Calculations on the (10-11) surface of Pd2CuSn4 in R-3m (11.0 Å film) with HSE06 yield a work function φ of 4.40 eV.
Calculations on a (10-10)-oriented CuAgF6 surface in #148 (6.1 Å film) with PBEsol yield a work function φ of 8.45 eV.
With HSE06, we obtain for a (110)-oriented CoMnNbHf surface in #216 (8.7 Å film) a work function φ of 4.28 eV.
With HSE06, we obtain for the (100) surface of AuSn in Pnma (8.7 Å film) (remark: doubtful) a work function φ of 4.32 eV.
Calculations on a (110)-oriented CuNiCo surface in #99 (3.5 Å film) with HISS yield a work function φ of 4.45 eV.
Calculations on the (100) surface of BaNiGa3 in I4mm (6.6 Å film) with GAM yield a work function φ of 3.17 eV.
Calculations on the (100) surface of In5N2P2Sb in I-4m2 (7.8 Å film) with r2SCAN yield a work function φ of 4.11 eV.
With PBEsol, we obtain for a (110)-oriented GaO surface in #44 (11.5 Å film) a work function φ of 5.11 eV.
Calculations on a (11-20)-oriented Cu2NiCo surface in #160 (7.4 Å film) with HISS (remark: doubtful) yield a work function φ of 4.22 eV.
With r2SCAN+D3(BJ)-ATM, we obtain for the (010) surface of Ca2PtAu in Amm2 (7.8 Å film) a work function φ of 3.02 eV.
Calculations on a (11-20)-oriented Ru2Mo4NbTi surface in #166 (11.0 Å film) with r2SCAN yield a work function φ of 4.55 eV.
Calculations on a (110)-oriented AlPtY2 surface in #123 (12.5 Å film) with LDA yield a work function φ of 3.78 eV.
Calculations on the (100) surface of ScCuB in Cmcm (3.4 Å film) with r2SCAN+D3(BJ)-ATM yield a work function φ of 3.49 eV.
With r2SCAN+SOC, we obtain for the (100) surface of SrPdZnGe2 in I-4m2 (4.3 Å film) a work function φ of 3.26 eV.
With PBEsol, we obtain for a (100)-oriented IrRuLa4 surface in #65 (4.7 Å film) a work function φ of 2.86 eV.
Calculations on a (10-10)-oriented RhYMg surface in #189 (18.8 Å film) with PBEsol yield a work function φ of 3.08 eV.
Calculations on a (110)-oriented Pd2ScLa surface in #123 (4.8 Å film) with LDA yield a work function φ of 3.10 eV.
Calculations on a (001)-oriented Co4MnGe6 surface in #121 (4.3 Å film) with HISS (remark: doubtful) yield a work function φ of 5.12 eV.
With r2SCAN+SOC, we obtain for a (010)-oriented Sn3CuAu2 surface in #63 (11.2 Å film) (remark: doubtful) a work function φ of 4.41 eV.
With PBEsol, we obtain for a (100)-oriented Co2FeCr surface in #119 (3.5 Å film) a work function φ of 4.26 eV.
Calculations on a (001) film of Al5Ni2 (about 10 Å thick, with Ga for the outermost Al) with HISS yield a work function φ of 4.65 eV.
With PBEsol, we obtain for a (001) film of Cr2TeO6 (about 9 Å thick, with Se for the outermost O) a work function φ of 4.69 eV.
Calculations on a (001)-oriented IrMgO4 surface in #14 (10.0 Å film) with LDA yield a work function φ of 5.72 eV.
Calculations on a (010)-oriented Ir2LaSrGe4 surface in #38 (4.4 Å film) with HSE06 yield a work function φ of 2.84 eV.